Formula	Case	Functional	Remark	Result
Si(100)-(2×1), with one F on each dimer atom	one impact of a neutral 50 eV Ar atom, incident along the normal, aimed at a point 0.1 Å from the highest Si atom, on a line that passes 0.59 Å from F 1.5 Å above the top and 0.10 Å from Si at the top, slab at 0 K, at the moment of the greatest force on the projectile	r2SCAN molecular dynamics	one trajectory, not a mean	force F exerted on the projectile 40.7 eV/Å; internuclear distance between the projectile and the closest F atom 1.38 Å; height of the topmost host atom minus that of the projectile -2.37 Å; instantaneous projectile kinetic energy 25.59 eV
single Ti atom adsorbed on free-standing puckered SnSe monolayer	-	r2SCAN+rVV10	the same atoms are lower as another defect; an unsure charge correction; such values missed their lab check	(+2/+1) CTL above the VBM 0.29 eV; (+2/+1) CTL below the CBM 1.10 eV; CTL (+2/+1) w.r.t. vacuum -4.37 eV; (-1/-2) CTL above the VBM 1.45 eV; (-1/-2) CTL below the CBM -0.06 eV; CTL (-1/-2) w.r.t. vacuum -3.21 eV